First-principles data

Within GGA-PBEsol, a Ru-on-vanadium substitution in AlVO4 (aluminium orthovanadate) [F-43m] (1 in 4) is found to have a substitution energy of 7.6 eV.
Within r2SCAN+SOC, the neutral C vacancy (next to 1 Mo and 3 Si) in C5 Mo1 Si2 Ti2 [R3m] (40-atom cell) is found to have a mean density of states in a window of roughly ±0.4 eV centred on E_F of 0.292 states/eV per atom.